{"compound": "Ta₄VC₅", "space_group": "No. 12", "method": "r2SCAN+rVV10", "largest atomic moment [μB]": 0.92, "magnetisation [T]": 0.00, "size of the spin polarisation at Fermi level [%]": 0.0, "lead of parallel spins over the best other order [meV per magnetic atom]": -16}
{"compound": "Fe(OH)₃", "space_group": "No. 9", "method": "r2SCAN+U+rVV10", "largest atomic moment [μB]": 4.01, "magnetisation [T]": 0.00, "lead of parallel spins over the best other order [meV per magnetic atom]": -152}
{"compound": "Li₆OsO₆", "space_group": "No. 148", "method": "r2SCAN", "largest atomic moment [μB]": 0.89, "magnetisation [T]": 0.00}
{"compound": "Ba₄Sr₃V₂O₁₁", "space_group": "No. 139", "method": "r2SCAN+U+rVV10", "remark": "the magnetic order is undecided", "largest atomic moment [μB]": 0.85, "magnetisation [T]": 0.07, "size of the spin polarisation at Fermi level [%]": 100, "lead of parallel spins over the best other order [meV per magnetic atom]": 0.0}
{"compound": "Na₈Sr₃MgNi₄F₂₄", "space_group": "No. 1", "method": "r2SCAN", "remark": "the magnetic order is undecided", "largest atomic moment [μB]": 1.71, "magnetisation [T]": 0.19, "lead of parallel spins over the best other order [meV per magnetic atom]": 0.0}
{"compound": "CrVSCl₃", "space_group": "No. 15", "method": "r2SCAN+U+rVV10", "largest atomic moment [μB]": 2.85, "magnetisation [T]": 0.00, "lead of parallel spins over the best other order [meV per magnetic atom]": -59.6}
{"compound": "LiMn2O2(AsO4)", "space_group": "P-1", "method": "r2SCAN+U", "largest atomic moment [μB]": 3.26, "magnetisation [T]": 0.00, "lead of parallel spins over the best other order [meV per magnetic atom]": -37}
{"compound": "Fe₄CoNiAs₆", "space_group": "No. 11", "method": "r2SCAN", "largest atomic moment [μB]": 2.12, "magnetisation [T]": 0.00, "size of the spin polarisation at Fermi level [%]": 0.0, "lead of parallel spins over the best other order [meV per magnetic atom]": -124}
{"compound": "BaSrTiReO₆", "space_group": "No. 129", "method": "r2SCAN", "largest atomic moment [μB]": 1.12, "magnetisation [T]": 0.00, "size of the spin polarisation at Fermi level [%]": 0.0, "lead of parallel spins over the best other order [meV per magnetic atom]": -192}
{"compound": "CuFeCl₄", "space_group": "No. 20", "method": "r2SCAN+U+rVV10", "largest atomic moment [μB]": 3.58, "magnetisation [T]": 0.00, "lead of parallel spins over the best other order [meV per magnetic atom]": -2.3}
{"compound": "TiVI6", "space_group": "P-31m", "method": "r2SCAN+rVV10", "largest atomic moment [μB]": 2.35, "magnetisation [T]": 0.00, "lead of parallel spins over the best other order [meV per magnetic atom]": -45}
{"compound": "Ta4CoRu3", "space_group": "Im-3m", "method": "r2SCAN", "largest atomic moment [μB]": 1.74, "magnetisation [T]": 0.29, "size of the spin polarisation at Fermi level [%]": 50, "lead of parallel spins over the best other order [meV per magnetic atom]": 52}